Calculated properties

NaPO3NH3 in P63, self-trapped hole
functional: r2SCAN
self-trapping energy E_ST: 0.96 eV
E_t − E_v: 2.28 eV
strain energy of the distorted lattice: 1.32 eV

NaBaP3O9 in P212121, self-trapped hole
functional: r2SCAN
self-trapping energy E_ST: 1.28 eV
E_t − E_v: 2.80 eV
strain energy of the distorted lattice: 1.52 eV

C10H14N8O4S2 in P21/c, excess electron self-trapped as a small polaron
functional: r²SCAN+rVV10
self-trapping energy E_ST: 1.36 eV
energy level below the conduction band minimum: 3.18 eV
strain energy of the distorted lattice: 1.82 eV
activation energy for hopping: 0.87 eV

Ag2CdSnSe3S in Cm, self-trapped electron
functional: r²SCAN+rVV10
remark: no self-trapped carrier was found
self-trapping energy E_ST: 0.00 eV